Computed values

Formula, Symmetry, Method, Result
Pu2N2F, C2/m, r2SCAN shifted to the HSE06 gap, refractive index n for 589 nm light polarised normal to (001) 1.84; refractive index n_a at 589 nm 2.14; index of refraction for b-polarized light (589 nm) 2.47
Cr2Sr3O8, P1, r2SCAN+U shifted to the HSE06 gap, "RI (λ = 589 nm, close to the ac-plane normal) 2.14; principal refractive index at 589 nm (6° from a) 2.24; refractive index at 589 nm for light polarized nearly perpendicular to the ab plane 2.28"
Tl3IF2, P21/m, r2SCAN+rVV10 shifted to the HSE06 gap, principal refractive index at 589 nm (14° from a) 2.38; index of refraction for b-polarized light (589 nm) 2.38; refractive index at 589 nm at 23° to the c axis 2.45
TcRb2F7, Pmmn, r2SCAN shifted to the HSE06 gap, refractive index n_a at 589 nm 1.52; index of refraction for b-polarized light (589 nm) 1.55; real part of the refractive index for E ∥ c at 589 nm 1.55
ordered BaTe0.5S0.5, P4/mmm, r2SCAN+rVV10 shifted to the HSE06 gap, RI at 589 nm (polarization ⊥ c) 2.41; real part of the refractive index for E ∥ c at 589 nm 2.38
Cs2Ga3, I4/mmm, r2SCAN shifted to the HSE06 gap, RI at 589 nm (polarization ⊥ c) 4.53; real part of the refractive index for E ∥ c at 589 nm 4.87
GaFeCaO4, Cmcm, r2SCAN+U shifted to the HSE06 gap, refractive index n_a at 589 nm 1.83; index of refraction for b-polarized light (589 nm) 1.93; real part of the refractive index for E ∥ c at 589 nm 1.97
W2AlInO8, P-3m1, r2SCAN+U shifted to the HSE06 gap, RI at 589 nm (polarization ⊥ c) 1.97; real part of the refractive index for E ∥ c at 589 nm 2.00
Y3FeAlS7, P63, r2SCAN shifted to the HSE06 gap, RI at 589 nm (polarization ⊥ c) 2.46; real part of the refractive index for E ∥ c at 589 nm 2.51
KPb2CrBr8, P2/m, r2SCAN+U+rVV10 shifted to the HSE06 gap, index of refraction for b-polarized light (589 nm) 2.22; refractive index at 589 nm at 41° to the c axis 2.26; principal refractive index at 589 nm (42° from a) 2.33
Ca2Ta2O7, Cmcm, r2SCAN shifted to the HSE06 gap, refractive index n_a at 589 nm 2.03; index of refraction for b-polarized light (589 nm) 2.02; real part of the refractive index for E ∥ c at 589 nm 2.05
Cr2YTbO8, F222, r2SCAN+U shifted to the HSE06 gap, refractive index n_a at 589 nm 2.60; index of refraction for b-polarized light (589 nm) 2.46; real part of the refractive index for E ∥ c at 589 nm 2.46
Na4H2O, Pbam, r2SCAN shifted to the HSE06 gap, refractive index n_a at 589 nm 1.69; index of refraction for b-polarized light (589 nm) 1.71; real part of the refractive index for E ∥ c at 589 nm 1.65
Mg3In2S6, R3, r2SCAN+rVV10 shifted to the HSE06 gap, RI at 589 nm (polarization ⊥ c) 2.24; real part of the refractive index for E ∥ c at 589 nm 2.22
Rb2ThBr2Cl4, I4/mmm, r2SCAN+rVV10 shifted to the HSE06 gap, RI at 589 nm (polarization ⊥ c) 1.75; real part of the refractive index for E ∥ c at 589 nm 1.78
RbAsH2, Pmmn, r2SCAN shifted to the HSE06 gap, refractive index n_a at 589 nm 1.82; index of refraction for b-polarized light (589 nm) 2.03; real part of the refractive index for E ∥ c at 589 nm 1.89
C22H28F2O9, C2, r2SCAN+rVV10 shifted to the HSE06 gap, refractive index at 589 nm at 47° to the c axis 1.58; index of refraction for b-polarized light (589 nm) 1.64; principal refractive index at 589 nm (42° from a) 1.74
KHgSbS3, C2/c, r2SCAN+rVV10 shifted to the HSE06 gap, index of refraction for b-polarized light (589 nm) 2.59; refractive index at 589 nm at 26° to the c axis 2.72; principal refractive index at 589 nm (11° from a) 2.73
C4H3KO4, Pbcm, r2SCAN+rVV10 shifted to the HSE06 gap, refractive index n_a at 589 nm 1.55; index of refraction for b-polarized light (589 nm) 1.51; real part of the refractive index for E ∥ c at 589 nm 1.89
GaSr3N3, R3m, r2SCAN shifted to the HSE06 gap, RI at 589 nm (polarization ⊥ c) 2.64; real part of the refractive index for E ∥ c at 589 nm 2.23
Na2CuCO7P, P21/m, r2SCAN shifted to the HSE06 gap, principal refractive index at 589 nm (13° from a) 1.96; refractive index at 589 nm at 11° to the c axis 2.38; index of refraction for b-polarized light (589 nm) 2.72
Dy2SmNa3S6, C2/m, r2SCAN shifted to the HSE06 gap, refractive index n for 589 nm light polarised normal to (001) 2.23; refractive index n_a at 589 nm 2.38; index of refraction for b-polarized light (589 nm) 2.38
C7H7N3, Pca21, r2SCAN+rVV10 shifted to the HSE06 gap, refractive index n_a at 589 nm 2.39; index of refraction for b-polarized light (589 nm) 1.80; real part of the refractive index for E ∥ c at 589 nm 1.74
TcSc3Na4O8, R-3m, r2SCAN shifted to the HSE06 gap, RI at 589 nm (polarization ⊥ c) 2.65; real part of the refractive index for E ∥ c at 589 nm 1.95